Calculated properties

DFT-PBEsol run on Pt3Co [P-6m2, no. 187], Fe-on-Co substitution, sublattice concentration 1/9 finished: unit-cell parameter a = 2.713 Å, unit-cell parameter c = 8.907 Å, average distance from the dopant site to its 12 nearest neighbors = 2.661 Å, volume change per atom = 0.149 %
PET-OMat-S (machine-learned potential) run on FeMn2V3 [P4/mmm, no. 123], (101) surface, 10.8 Å slab finished: γ_surf = 3.09 J/m2
SOGGA run on ZrCl, neutral Zr-site vacancy in a sheet, 36-atom supercell, Zr-rich conditions (remark: doubtful: it includes the strain energy of another functional's geometry) finished: formation enthalpy = 3.05 eV
PBEsol+U run on USi3 [Pm-3m] finished: density of states within about 0.4 eV of the Fermi energy = 0.822 states/eV per atom
DFT (r2SCAN) run on Al8RhNi7 [I4/mmm, no. 139], dopants close together finished: density of states within about 0.4 eV of the Fermi energy = 0.437 states/eV per atom
DFT (LDA) run on PbLiCsSe2, (001) thin film, approximately 10 Å thick, indexed in the ordered unit cell, with K on the outermost Cs sites finished: ionisation energy = 4.28 eV
optPBE-vdW run on IrFeCaP2 [I-4m2, no. 119], Sb-on-P substitution, sublattice concentration 1/10 (remark: doubtful: it includes the strain energy of another functional's geometry) finished: substitution energy = 1.44 eV
hybrid DFT (HSE06) run on Al3Ga2N2P3 [P1, no. 1], neutral Ga-site vacancy (next to 3 N and 1 P), supercell of 30 atoms (remark: doubtful: the moment doesn't fit the electron count, so bands are partly filled on this k-mesh) finished: computed widest band gap in the vicinity of the Fermi level = 0.826 eV, computed E_gap (HOMO-LUMO) = 0.000 eV, M_tot per cell = 1.846 μ_B, maximum site-projected spin moment = 0.411 μ_B
DFT-PBEsol run on Ta2ZrK3O9 [P-3m1, no. 164] finished: density of states within about 0.4 eV of the Fermi energy = 0.400 states/eV per atom
HSE06+D3(BJ) run on HfSeTe [C2/m, no. 12], freestanding sheet, 2-layer stack finished: computed minimum vertical band gap = 0.663 eV
DFT (r2SCAN) run on MgCu2SbS4 [I-42m], neutral Sb-on-Mg antisite, 32-atom cell finished: density of states within about 0.4 eV of the Fermi energy = 0.312 states/eV per atom
hybrid DFT (HSE06) run on GaSc3N4 [C2/c, no. 15] finished: computed energy band gap = 1.75 eV